Simulation summary

## Sr2LaPt (P4/nmm)
r2SCAN results
net magnetic moment μ: 0.0 μB per atom